Calculated properties

bare α-quartz SiO2(0001), closed by siloxane bridges, band of the antisymmetric deformation of CH3 bonded to N (mixed with the antisymmetric deformation of CH3 bonded to C; scissor of CH2 bonded to C and N; 8 modes per cell) at the reacting site after the step Hf(NEtMe)4 → Hf(NEtMe)3* + NEtMe*, simulation cell of 1.4 nm² by r2SCAN+rVV10 (remark: the product may have lower forms) -> share of the named motion in the band 66 %
H-saturated Si(100)-2×1 (two H per dimer, one on each Si), band of the bend of CH bonded to two C and Ru (mixed with the skeletal bend at CH bonded to two C and Ru; the 6th highest in wavenumber of 6 such; 5 modes per cell) at the reacting site after the step Si-H* + RuCp2 → Si-Ru(C5H5)* + CpH, simulation cell of 1.2 nm² by r2SCAN+rVV10 (remark: the product may have lower forms) -> share of the named motion in the band 75 %
β-Si3N4(0001) with 6.0 NH2 and 6.0 NH per nm², band of the rock of CH3 bonded to Si (the highest in wavenumber of 4 such; 2 modes per cell) at the reacting site after the step N-H* + SiMe3(NMe2) → N-SiMe2(NMe2)* + CH4, 1.5 nm² cell by r2SCAN+rVV10 (remark: the product may have lower forms) -> share of the named motion in the band 65 %